gaseous BCl(NH3), name: amminechloroboron; binary-encounter-Bethe (BEB) theory on Hartree-Fock orbitals with an ωB97M-V threshold (remark: this method missed its lab check); maximum total electron-impact ionization cross section: 8.93 Å²